Computed values

WS<sub>2</sub> (tungsten disulphide), 2D form
functional: revPBE
ionization potential: 5.53 eV

MoS3, sheet
functional: PBEsol
ionization potential: 6.51 eV

GeSb2Se2Te2, sheet, -2% uniaxial strain in its plane, at right angles to a shortest lattice vector
functional: HSE06@PBE
remark: doubtful
ionization potential: 4.66 eV

ordered In<sub>0.5</sub>Ga<sub>0.5</sub>Se, 2D form
functional: PBE+D3(BJ)
remark: doubtful
ionization potential: 5.86 eV

InSbSe<sub>3</sub>, 2D form
functional: PBE
remark: doubtful
ionization potential: 5.61 eV

WMo<sub>2</sub>S<sub>6</sub>, 2D form
functional: RPBE+SOC
ionization potential: 5.67 eV

ordered SnS<sub>1.5</sub>Se<sub>0.5</sub>, 2D form, uniaxial ε = +1.5% along the shortest lattice translation
functional: PBEsol
ionization potential: 6.28 eV

InSe (indium(II) selenide), 2D form
functional: HSE06
ionization potential: 6.44 eV